First-principles data

compound & symmetry & system & theory & remark & result \\
\hline
OH-terminated monoclinic HfO₂(001) (7.6 bridging OH nm⁻²) & - & band of the antisymmetric Hf-O stretch of O bonded to three Hf (mixed with the skeletal bend at Hf bonded to three Cl and three O; the lower in wavenumber of 2 such; one mode per cell) at the reacting site before the step O-H* + O-HfCl3* → (O)2HfCl2* + HCl (earlier: HfCl4 binds at O-H and loses Cl as HCl; one surface proton had also moved), A_cell = 1.1 nm² & rev-vdW-DF2 & - & mean internuclear distance r of the bonds taking part in the stretch 2.094 Å \\
B1-phase GaN with Mg occupying 25% and Sn occupying 25% of cation sites & - & relaxed lattice parameters and positions (zero stress), one Ga₂₄Mg₁₂Sn₁₂N₄₈ SQS, no configurational averaging & DFT-LDA & the same calculation in r2SCAN+rVV10 missed its lab check & relative energy (wurtzite phase = 0) 379.2 meV per formula unit \\
elementary step HCHO* ⟶ HCO* + H* on a Rh(111) surface precovered with hexafluoroacetylacetonate at 1.3 nm⁻² & - & 1.57 nm² cell, hfac: hexafluoroacetylacetonate & rev-vdW-DF2 & - & C-H bond length in the transition state (breaking bond) 1.43 Å; ν‡ (magnitude of the imaginary frequency, fixed slab) 505 1/cm; net atomic Bader charges summed over the adsorbate in the transition state -0.32 e; zero-point energy correction to the forward activation energy -0.15 eV \\
Co(TMEDA)(C₂H₅)Cl* + H* → Co(TMEDA)Cl* + C₂H₆* on Co(0001) & - & tmeda: tetramethylethylenediamine & rev-vdW-DF2 & this method puts whole depositions too far uphill; a pose with a barely broken bond is lower & ΔE_r (each adsorbed species calculated separately) -0.83 eV \\
amorphous multicomponent oxide with In, Ga and Zn cations in a mole ratio of 1:2:1 & - & O atom (bonded to 2 Ga and 1 Zn; 2.83 Å from the defect) at an O vacancy with one H 3.9 Å away (charge -1; as H on metal; the missing O was bonded to 1 In and 2 Ga; the metals nearest to the vacant site are In at 1.4 Å, Ga at 1.7 Å, Zn at 2.2 Å, Ga at 2.8 Å and Zn at 3.6 Å) & r2SCAN meta-GGA & such values missed their lab check; a learned potential made the glass; metals trap two of the electrons, and in HSE06 such forms are almost never as stable as charge +1 & ¹⁷O C_Q 4.10 MHz; quadrupolar asymmetry parameter η_Q 0.57 \\
clean In₀.₅Ga₀.₅As(110) slab & - & Ru atom (bonded to 4 O, and to As of the surface) of intact adsorbed RuO4, surface coverage 0.69 nm⁻² & r2SCAN on r2SCAN+rVV10 geometries & the alloy is an ordered stand-in; a bond of the surface opens; less sure, as electrons probably drifted into a level that the hole pulls down & net Bader charge of the core-ionized ruthenium atom, core-hole charge included 1.15 e; change in adsorbate Bader electron population from the ground state to the core-hole state (overestimates electron transfer) 0.94 \\
β-Si3N4(0001) with 6.0 NH2 and 6.0 NH per nm² & - & band of the bend of CH bonded to two C and Ru (mixed with the C-C stretch of CH bonded to two C and Ru; the 2nd highest in wavenumber of 4 such; one mode per cell) at the reacting site after the step N-H* + Ru(EtCp)(dmpd) → N-Ru(EtCp)* + Hdmpd (dmpd = 2,4-dimethylpentadienyl), 1.5 nm² cell & rev-vdW-DF2 & not checked against measurements; the product may have lower forms & infrared intensity per cell for polarization perpendicular to the surface 0.7 km/mol \\
atomic N adsorbed on hydroxylated monoclinic ZrO2(-111), with 2.3 terminal OH, 2.3 bridging OH and 2.3 H2O per nm² & - & coverage 0.75 per nm² & HSE06-D3//r2SCAN+rVV10 & not checked against measurements; at best metastable, as a reacted form is lower in r2SCAN+rVV10; a bond of the surface opens & adsorption energy, negative when adsorption is favourable -1.58 eV; adsorption energy with respect to 1/2 N₂(g) 3.33 eV \\
reaction SiH3N(CH3)2* → N(CH3)2* + SiH3* on Si-terminated CoSi2(111) precovered with 3.6 N(CH3)2 per nm² & - & lateral cell area: 1.12 nm² & rev-vdW-DF2 & this method missed its lab check on clean surfaces' barriers; the barrier may be too high, as the path starts above the reactants' lowest state; the layer rearranges into a higher form than its reference, and a lower one may exist; the path may rise further; a lower path may have been missed; only an estimate, as no saddle converged & activation barrier relative to the adsorbed reactant 1.72 eV; E_TS relative to the gas-phase reactant 1.28 eV \\
a shorted capacitor of polar (Pca21) ZrO2 (001) between Mo(110) electrodes & - & 8 cation planes thick, bcc Mo strained to fit the film, abrupt single-domain model, polarization counted from cubic fluorite, with 1/2 N added for each outermost cation at its top interface, polarized away from the top interface & RPBE on r2SCAN+rVV10 geometries & the same calculation in HSE06 missed its lab check & φ_Bn at the interface where P points from the electrode into the film 1.32 eV; electron Schottky barrier height with polarization pointing toward the interface 1.27 eV; Schottky barrier for holes Φ_Bp (P away from the contact) 2.63 eV; hole Schottky barrier height with polarization pointing toward the interface 2.68 eV \\
a-In-Zn-O (In:Zn = 1:1) containing an O_i defect & - & site hosting a peroxo group at defect charge 0, one O having Zn neighbors at 1.96 and 2.09 Å, its partner Zn at 2.06 Å and In at 2.13 Å & r2SCAN meta-GGA & a learned potential made the glass; not checked against measurements, and a related check on crystals missed; one site in one model & (0/2-) defect level above the top of the valence band 0.49 eV \\
bare (1-102) surface of α-Al₂O₃ & - & C atom (bonded to 3 H and C) of intact adsorbed EtSH, surface coverage 0.82 nm⁻² & r2SCAN on r2SCAN+rVV10 geometries & at best metastable, as a reacted form is lower & ground-state q_Bader(C) -0.01 e; net Bader charge of the core-ionized carbon atom, core-hole charge included -1.18 e; change in adsorbate Bader electron population from the ground state to the core-hole state (overestimates electron transfer) 0.13 \\
initially bare ZrN(100), after adsorbing 4.8 I per nm² & - & reaction HI(g) → I(surface) + 1/2 H2(g), 0.84 nm² cell & RPBE//r2SCAN+rVV10 & not checked against measurements & average ΔE of reaction over the coverage range from zero to the present coverage -1.70 eV \\
borosilicate glass with four B to 15 Si (modelled as Si30B8O72) & - & one NH3 molecule, at one cell's bottleneck, in a ring of 7 Si, 1 B and 8 O atoms, centred 1.77 Å from the nearest atom of the undisturbed glass, closest contact H to O 2.14 Å & transition-state theory on r2SCAN+rVV10 & not checked against measurements; the glass is a bond-switching model; a lower path may be missing; uncertain by an order of magnitude or more; a real film may be far more permeable & base-10 logarithm of the gas permeability of that cell in mol/(m·s·Pa) at 200 °C in the dilute limit -20.2; base-10 logarithm of the gas permeability of that cell in mol/(m·s·Pa) at 400 °C in the dilute limit -18.7; base-10 logarithm of the gas permeability of that cell in mol/(m·s·Pa) at 900 °C in the dilute limit -17.0 \\
a shorted capacitor of polar (Pca21) Hf0.5Zr0.5O2 (001) between W(110) electrodes & - & 8 cation planes thick, ordered alloy, bcc W strained to fit the film, single domain, polarization counted from cubic fluorite, with Si in place of all the outermost cations at its top interface, polarized toward the top interface & r2SCAN+rVV10 & not checked against measurements & out-of-plane electric field E_z inside the film (negative if antiparallel to P) -0.8 MV/cm \\
Ga vacancy near the GaN(0001)/Al₂SiO₅ interface & - & GaN side of interface 1, 6.1 Å in, Ga-face GaN(0001) in contact with Al₂SiO₅, bonded to 4 N, E_F at VBM of GaN, against α-Ga & r2SCAN meta-GGA & one site in one model; the defect moves or rebonds away from this site; not converged with the cell's size; an unsure charge correction; not checked against measurements & defect formation energy E_f for q = +4 6.56 eV \\
gas-phase protolysis SiH3N(CH3)2 + (CH3)2NNH2 → SiH2(N(CH3)2)(NHN(CH3)2) + H2 & - & - & PBE0-D3(BJ)//ωB97X-D3(BJ) & - & molar reaction enthalpy Δ_rH at T = 298 K -57.9 kJ/mol \\
hydroxylated α-cristobalite SiO₂(101) (single silanols, 4.9 OH/nm²) & - & band of the C-H stretch of CH bonded to two C and Mg (5 modes per cell) at the reacting site after the step O-SiMe3* + MgCp2 → O-Mg(C5H5)* + Si(C5H5)Me3 (earlier: SiMe3(NMe2) binds at O-H and loses NMe2 as HNMe2), A_cell = 1.6 nm² & r2SCAN+rVV10 & not checked against measurements; the product may have lower forms & infrared intensity per cell for polarization perpendicular to the surface 1.4 km/mol \\
cubic Mo₃Al & Pm-3n & gallium diffusion by exchange with a vacancy, initial configuration Ga on Mo site plus V(Mo), ground-state pair has Ga shifted to the Al site & r2SCAN meta-GGA & - & net atomic charge of Ga from Bader analysis, lowest-energy state -0.49 e; magnetic moment of Ga in the lowest-energy state 0 μ_B; ground-state relaxation volume -3.8 Å3; closest Ga-Al contact in the lowest-energy structure 2.67 Å; closest Ga-Mo contact in the lowest-energy structure 2.74 Å \\
2H-WSe2 & P63/mmc & Re on W's site, net spin 0 μB at charge +1 and 1 μB at charge 0 & HISS & the carrier changes its orbital on the way; such barriers missed their lab check, and real ones can be far lower & Marcus electron-capture barrier, q = +1 0.05 eV; classical barrier for hole capture at charge state 0 (configuration-coordinate diagram) 0.42 eV; Marcus barrier for hole capture in charge state 0 0.45 eV \\
aqueous Ga-P scission with H₃PO₄ as the etching species (Ga(OH)₂(H₂O)-PH₂ cluster for GaP) & - & 6 additional explicit waters, etchant concentration 1 mol/L, via initial coordination of the entering group to the metal & ωB97M-V/C-PCM//B3LYP-D4 & this method missed its lab check; the change with temperature is unreliable; the metal has fewer neighbors than in many solids, so may react far more easily than its film; the metal may hold too few waters; ωB97M-V's barriers on metals are below measured ones & per-bond log10 TST rate (rate in s⁻¹) for 1 M etchant at T = 80 °C 1.7; per-bond log10 TST rate (rate in s⁻¹) for 1 M etchant at T = 160 °C 3.7 \\
3C-SiC & - & iridium incorporated on the silicon sublattice (Ir_Si), 3C polytype, charge 0, spin 1/2, about Cs symmetry, nucleus: C with 3 Si at 1.87 to 1.91 Å and 1 Ir at 1.99 Å, 1.99 Å from the atom with the most spin, mean of 2 alike & r2SCAN on HSE06 geometries & probably depends on the cell's size & local spin population from Voronoi analysis 0.045 electrons \\
reaction MoH(Cp)* → MoH* + (Cp)* on Mo/Si-terminated tetragonal MoSi2(110) & - & - & r2SCAN+rVV10//rev-vdW-DF2 & this method puts whole depositions too far uphill & ΔE_r (each adsorbed species calculated separately) 2.44 eV \\
amorphous ZrF4 & - & reaction Zr(C2H5)3* + F* + Zn(C2H5)2(g) → Zr(C2H5)4* + ZnF(C2H5)(g) at a top Zr atom (originally bonded to 6 F), 1.39 nm² cell & rev-vdW-DF2//r2SCAN+rVV10 & not checked against measurements; one site of one small amorphous model & energy of reaction for ligand uptake 1.70 eV \\
the aqueous equilibrium [Ge(C2H3O2)(OH)4]⁻ + C2H4O2 ⇌ [Ge(C2H3O2)2(OH)3]⁻ + H2O & - & ligand, in any protonation state: acetate & ωB97M-V/SMD//B3LYP-D4 with no outer waters & not checked against measurements, and ωB97M-V/SMD's mean absolute error on binding constants is 9.3 log units & log10 equilibrium constant (25 °C) -0.3; standard Gibbs energy of reaction (Δ_rG°) at 25 °C 1.7 kJ/mol \\
cubic diamond (C) & - & nitrogen–magnesium defect pair (N_C–Mg_C), charge state 0, Cs symmetry, close to C3v & r2SCAN meta-GGA & - & mean N–C distance (defect N to 3 C neighbours) 1.482 Å; total spin magnetic moment 1 μ_B \\
Si & - & tellurium–antimony defect pair (Te_Si–Sb_Si), total spin moment of 0 μB in the +1 charge state and 1 μB in the 0 charge state & HSE06 hybrid DFT & it has rearranged away from the named sites; depends on the cell's size; from an extrapolated curve; such barriers missed their lab check, and real ones can be far lower & classical electron capture barrier at charge +1 from the configuration coordinate diagram 0.02 eV \\
the aqueous cleavage of the Si-Si bond of Si(OH)3-SiH(SiH3)2 (a cluster model of silicon) by F⁻ & - & 3 further explicit waters, etchant at 1 mol/L, associative path & ωB97M-V/SMD//B3LYP-D4 & this method missed its lab check & gas-phase electronic contribution to ΔG‡ at 25 °C -130.7 kJ/mol; continuum solvation term of the activation Gibbs energy ΔG‡ at 25 °C 86.6 kJ/mol; ZPE part of the Gibbs barrier (25 °C) 18.4 kJ/mol; thermal enthalpy term in the activation free energy at 25 °C -6.0 kJ/mol; activation entropy term −TΔS‡ at 25 °C 69.0 kJ/mol \\
HCOOH* → CHOH* + O* on EtCp-precovered Ir(211) (1.6 EtCp/nm²) & - & lateral cell area: 1.82 nm² & harmonic transition-state theory on RPBE//rev-vdW-DF2 & any barrier to entering the layer is left out & log10 of the reactive sticking coefficient at 300 °C, neglecting site blocking by the layer -8.1 \\
amorphous In-Ga-Zn oxide (In:Ga:Zn = 2:1:3) & - & Ga atom (bonded to 5 O; 3.79 Å from the defect) at interstitial H (charge -1; as H on metal; nearest metals Zn at 1.7 Å, Ga at 1.8 Å, In at 2.6 Å, Ga at 3.0 Å and Zn at 3.0 Å) & r2SCAN meta-GGA & not checked against measurements; a learned potential made the glass; usually not the lowest form at this charge; without the cell's charged background, about 0.2 eV higher per unit of positive charge; with the core hole its sign may differ & Ga 1s XPS binding energy shift (initial-state approximation) referenced to the mean of all Ga sites in the defect-free film -0.23 eV; defect-induced initial-state shift in the Ga 1s binding energy of the same atom -0.01 eV \\
amorphous In-Ga-Zn oxide (In:Ga:Zn = 1:3:6) & - & O atom (of a hydroxyl; neighbours Zn at 1.96 Å (which has 3 O), In at 2.12 Å (6 O); H at 0.984 Å; 0.98 Å from the defect) at interstitial H (charge -1; as a hydroxyl; nearest metals Zn at 2.3 Å, Zn at 2.3 Å, Zn at 2.6 Å, Zn at 2.7 Å and In at 2.8 Å) & r2SCAN ΔSCF & a learned potential made the glass; metals trap two of the electrons, and in HSE06 such forms are almost never as stable as charge +1; without the cell's charged background, about 0.2 eV higher per unit of positive charge & O 1s core-level binding energy shift relative to the O average in the defect-free film 0.36 eV \\
bare wurtzite ZnO(10-10) & - & ordered monolayer of the thiol C6HF5S (R-SH → RS* + H*, R = pentafluorophenyl, H* on a surface anion), molecules packed at 3.98 per nm², 2 to a cell & rev-vdW-DF2 & this kind of calculation missed its lab check & molecular layer thickness, taken as the vertical distance from the uncoated surface's top atom to the layer's top atom, H not counted 7.0 Å \\